Calculated properties

AlN in the NaCl (B1) structure containing 4.17% beryllium and 4.17% zirconium on the metal sites, fully relaxed, single Al44Be2Zr2N48 SQS
functional: r2SCAN
remark: the same calculation in r2SCAN+rVV10 missed its lab check
ΔE relative to wurtzite: 344.7 meV per formula unit

planar-constrained hexagonal h-GaN with 25% of the cations replaced by Ca and 25% by Sn, fully relaxed, single Ga24Ca12Sn12N48 SQS
functional: HSE06 on r2SCAN+rVV10 geometries
remark: not checked against measurements
ΔE relative to wurtzite: 249.3 meV per formula unit

planar-constrained hexagonal h-GaN with 12.5% of the cations replaced by Li and 25% by Hf, fully relaxed, single Ga30Hf12Li6N48 SQS
functional: HSE06 on r2SCAN+rVV10 geometries
remark: not checked against measurements
ΔE relative to wurtzite: 147.5 meV per formula unit

zb-ZnS:Ca with Ca on 4.17% of cation sites, fully relaxed, single Zn46Ca2S48 SQS
functional: r2SCAN
remark: not checked against measurements
ΔE relative to wurtzite: -2.6 meV per formula unit

planar-constrained hexagonal h-AlN with 4.17% of the cations replaced by Be and 4.17% by Ge, fully relaxed, single Al44Be2Ge2N48 SQS
functional: HSE06 on r2SCAN+rVV10 geometries
remark: not checked against measurements
ΔE relative to wurtzite: 244.6 meV per formula unit

zinc-blende phase of Al0.67Sc0.33N in which hafnium substitutes for 8.33% of the cations and carbon for 8.33% of the anions, fully relaxed, single Al28Sc16Hf4C4N44 SQS
functional: PBEsol
remark: not checked against measurements
ΔE relative to wurtzite: 143.6 meV per formula unit

zb-AlN:Nd with Nd on 4.17% of cation sites, fully relaxed, single Al46Nd2N48 SQS
functional: r2SCAN+rVV10
remark: not checked against measurements
ΔE relative to wurtzite: 53.7 meV per formula unit